Calculated properties

| Compound | Case | Functional | Remark | Result |
|---|---|---|---|---|
| a free-standing (110) film of 9 cation layers cut from rock salt (Fm-3m) GaN | bare | r2SCAN+rVV10 | not checked against measurements; it may have no barrier to the lower form; only metastable | average cation Bader charge in cation layer 1 from the surface (averaged over both surfaces) 1.43 e; average cation Bader charge in cation layer 2 from the surface (averaged over both surfaces) 1.71 e; average cation Bader charge in cation layer 3 from the surface (averaged over both surfaces) 1.73 e; average cation Bader charge in cation layer 4 from the surface (averaged over both surfaces) 1.73 e; average cation Bader charge in cation layer 5 from the surface (averaged over both surfaces) 1.74 e |
| isolated slab of 6 cation layers cleaved from bulk rutile GeO2 (P42/mnm) along the (101) plane | 2×1 cell, with 5 HF taken up on each face per 46 Å² cell | r2SCAN+rVV10 | not checked against measurements; some molecules are loosely bound and turn easily; sensitive to the arrangement of H | mean cation Bader charge QB in cation layer 1 from the higher-vacuum-level side 2.64 e; mean cation Bader charge QB in cation layer 2 from the higher-vacuum-level side 2.59 e; mean cation Bader charge QB in cation layer 3 from the higher-vacuum-level side 2.59 e; mean cation Bader charge QB in cation layer 4 from the higher-vacuum-level side 2.59 e; mean cation Bader charge QB in cation layer 5 from the higher-vacuum-level side 2.59 e; mean cation Bader charge QB in cation layer 6 from the higher-vacuum-level side 2.65 e |
| isolated (01-11)-oriented La2O3 film with 6 cation layers, taken from the hexagonal P-3m1 structure | indexed on a 3.9 × 3.9 × 6.1 Å cell, 2×1 cell, with 1 × (O replaced by 2 Cl) on each face per 55 Å² cell | r2SCAN+rVV10 | not checked against measurements | average cation Bader charge in cation layer 1 from the surface (averaged over both surfaces) 2.08 e; average cation Bader charge in cation layer 2 from the surface (averaged over both surfaces) 2.08 e; average cation Bader charge in cation layer 3 from the surface (averaged over both surfaces) 2.08 e |
| unsupported (100) thin film of fluorite-structured CeO2 (Fm-3m) with 6 cation layers | with 1 HF taken up on each face per 29 Å² cell | r2SCAN+rVV10 | not checked against measurements | average cation Bader charge in cation layer 1 from the surface (averaged over both surfaces) 2.39 e; average cation Bader charge in cation layer 2 from the surface (averaged over both surfaces) 2.38 e; average cation Bader charge in cation layer 3 from the surface (averaged over both surfaces) 2.38 e |